{"formula": "ZrNi2Si2", "sg": "I4/mmm", "case": "+2.4% biaxial strain in the (001) plane", "xc": "HISS", "frequency of the lowest Γ-point optical mode (negative values denote imaginary frequencies) [cm-1]": 166.9}
{"formula": "SrMg₂PtZn", "sg": "I4mm", "xc": "PBEsol", "frequency of the lowest Γ-point optical mode (negative values denote imaginary frequencies) [cm-1]": 82.63, "phonon-limited basal-plane resistivity at room temperature [μΩ·cm]": 15.00, "ρc (phonon-limited, 300 K) [μΩ·cm]": 13.32, "electron-phonon coupling strength λ": 0.328, "mean free path of electrons at room temperature [nm]": 10.79}